Within HSE06, WMoSe3Te (P-3m1) is found to have a calculated largest gap near E_F of 1.191 eV and a calculated HOMO-LUMO energy gap ΔE_HL of 1.191 eV.